According to HSE06 hybrid DFT, the lithium–lutetium complex (Li(i)–Lu(Hf)) in monoclinic HfO2 [P21/c] (charge +1, spin 1/2, about C1 symmetry, nucleus: O with 3 Hf at 2.04 to 2.17 Å, 2.72 Å from the atom with the most spin) has a smallest-magnitude principal value of the ¹⁷O hyperfine tensor of 0.17 MHz, an intermediate-magnitude principal value of the ¹⁷O hyperfine tensor of 0.58 MHz, a principal component of A(¹⁷O) with the largest absolute value of -35.4 MHz and a core-polarization contribution to the ¹⁷O isotropic hyperfine coupling constant of 10.1 MHz.
At the HSE06 hybrid DFT level, the fluorine–calcium complex (F(O)–Ca(Al)) in alpha-Al2O3 [R-3c] (charge -1, spin 1/2, about C1 symmetry, nucleus: O with 4 Al at 1.86 to 1.98 Å, 1.91 Å from the atom with the most spin) (remark: this charge is never the stable one) shows a smallest-magnitude principal value of the ¹⁷O hyperfine tensor of -52.6 MHz, an intermediate-magnitude principal value of the ¹⁷O hyperfine tensor of -52.7 MHz, a principal component of A(¹⁷O) with the largest absolute value of -62.8 MHz and a core-polarization contribution to the ¹⁷O isotropic hyperfine coupling constant of 1.52 MHz.